With r2SCAN, we obtain for Ga replacing Ge in Y5Ge3 (P63/mcm) (1 in 12) a lattice constant a of 8.498 Å, a cell length c of 6.468 Å, an average distance from the dopant site to its 11 nearest neighbors of 3.231 Å and a volume change per atom of 0.435 %.
With HSE06, we obtain for Se substituting for S in celestine (SrSO4) (Pnma) (25% Se) a lattice constant a of 8.415 Å, a cell parameter along the b axis of 5.484 Å, a cell length c of 6.976 Å, an average distance from the dopant site to its 4 nearest neighbors of 1.632 Å and a volume change per atom of 2.817 %.